Simulation summary

crystal & case & theory & remark & result \\
\hline
amorphous SiO2 with 4.1×10¹⁴ OH/cm² & reaction O-[C6H12BO2]* + MoCl5 → O-MoCl4* + [C6H12BO2]Cl at a full inhibitor layer of pinacolborane (bound by HBpin + H* → BC6H12O2* + H2; 2.8 per nm²), 1.45 nm² cell & rev-vdW-DF2//r2SCAN+rVV10 & not checked against measurements; one patch of a glass that a learned potential made; the reference layer relaxed to a lower form; the slab has a lower form & apparent activation energy relative to the separated reactants 1.60 eV; transition-state energy relative to the adsorbed state 2.18 eV; reaction energy with the products still adsorbed, referenced to the separated reactants 0.95 eV; overall reaction energy, separated reactants to separated products 0.59 eV \\
bare ruthenium(0001) & reaction Hf(OtBu)4 → Hf(OtBu)3* + OtBu* (Hf(OtBu)4 = tetrakis(tert-butoxo)hafnium) at a full inhibitor layer of ethanol (bound by EtOH → C2H5O* + ½ H2; 5.7 per nm²), less one molecule per cell,, 1.57 nm² cell & optB88-vdW//r2SCAN+rVV10 & not checked against measurements; from a constrained structure, not a true saddle; the inhibitors move aside, over an unknown barrier & apparent activation energy relative to the separated reactants 2.35 eV; transition-state energy relative to the adsorbed state 3.53 eV; increase in TS energy caused by the inhibitor, relative to the uninhibited surface, each at its best site 4.28 eV \\
amorphous HfO2 & reaction Hf-O + NH3 → Hf-NH2 + H-O of one molecule with one Hf-O bond, at one 2.2 Å bond picked as typical, with the attacked Hf bonded to 6 O, and the leaving O to 4 Hf at angles of 99°, 102° and 105° to the bond & PBE0-D3(BJ) on r2SCAN+rVV10 geometries & barely checked against measurements; a learned potential made the glass; other bonds change too; probably about 0.2 eV too low, to judge by coupled cluster on molecules; the search is unsure in glasses with a metal; the attacked bond doesn't fully break & transition state energy E_TS (referenced to the free gas and pristine glass) 2.64 eV \\
vitreous MgSiO3 & reaction Mg-O + H2O → Mg-OH + H-O of one molecule with one Mg-O bond, at one 3.04 Å bond picked as typical, with the attacked Mg bonded to 5 O, and the leaving O to 2 Si at angles of 77° and 149° to the bond & r2SCAN on r2SCAN+rVV10 geometries & barely checked against measurements; a learned potential made the glass; other bonds change too; probably about 0.2 eV too low, to judge by coupled cluster on molecules; the search is unsure in glasses with a metal; the attacked bond doesn't fully break; counted from a lower form of the glass & transition state energy E_TS (referenced to the free gas and pristine glass) 1.13 eV \\
methylated silica glass (SiCOH) with three Si atoms per methyl group (simulation cell Si30C10O55H30) & reaction Si-CH3 + H2O → Si-OH + CH4 of one molecule with one Si-CH3 bond, at one 1.83 Å bond picked for a low transition state, with the attacked Si bonded to 3 O and 1 C, and the leaving C to 3 H and 1 Si at angles of 109°, 111° and 113° to the bond & r2SCAN+rVV10 & barely checked against measurements; the glass is a bond-switching model; probably about 0.2 eV too low, to judge by coupled cluster on molecules & transition state energy E_TS (referenced to the free gas and pristine glass) 1.40 eV; transition-state energy above the molecule's lowest state beside the bond 1.77 eV \\
amorphous Si3N4 with 4.3 NH2 and 4.3 NH per nm² & reaction N-H* + MoCl5 → N-MoCl4* + HCl at a full inhibitor layer of benzoic acid (bound by PhCOOH + NH2* → C7H5O2* + NH3; 4.3 per nm²), 1.16 nm² cell & optB88-vdW//r2SCAN+rVV10 & not checked against measurements; a higher saddle may lie on the way; an unconfirmed saddle; its edge-sharing tetrahedra may be unusually reactive; one patch of a glass that a learned potential made; the slab has a lower form & apparent activation energy relative to the separated reactants 1.79 eV; transition-state energy relative to the adsorbed state 2.62 eV; increase in TS energy caused by the inhibitor, relative to the uninhibited surface, each at its best site 2.81 eV \\
amorphous Al2O3 with 7.2×10¹⁴ OH/cm² & reaction O-H* + MoF6 → O-MoF5* + HF at a full inhibitor layer of acetic acid (bound by AcOH + OH* → C2H3O2* + H2O; 5.4 per nm²), less one molecule per cell,, 1.11 nm² cell & r2SCAN+rVV10 & not checked against measurements; one patch of a glass that a learned potential made; the reference layer relaxed to a lower form; the slab has a lower form & apparent activation energy relative to the separated reactants 1.02 eV; transition-state energy relative to the adsorbed state 1.58 eV; increase in TS energy caused by the inhibitor, relative to the uninhibited surface, each at its best site 2.27 eV; reaction energy with the products still adsorbed, referenced to the separated reactants -0.35 eV; overall reaction energy, separated reactants to separated products 0.13 eV \\
hydrogenated amorphous silicon carbonitride (SiCN:H) with 39% H (modelled as Si36N22C28H54) & reaction Si-C + HF → Si-F + H-C of one molecule with one Si-C bond, at one 1.85 Å bond picked as typical, with the attacked Si bonded to 1 H, 1 N and 2 C, and the leaving C to 1 H and 3 Si at angles of 106°, 110° and 116° to the bond & r2SCAN+rVV10 & barely checked against measurements; the glass is a bond-switching model; probably about 0.2 eV too low, to judge by coupled cluster on molecules & transition state energy E_TS (referenced to the free gas and pristine glass) 1.71 eV; transition-state energy above the molecule's lowest state beside the bond 2.42 eV \\